Simulation summary

With VASP (PBE), we obtain for NV⁻ in diamond with back Si at (+1.8, −0.6, 0)% strain a longitudinal zero-field splitting of 2585 MHz, an E of 166 MHz, an A_iso(¹³C, C1) of 93.1 MHz and a dipolar coupling constant b for ¹³C on site C1 of 24.0 MHz.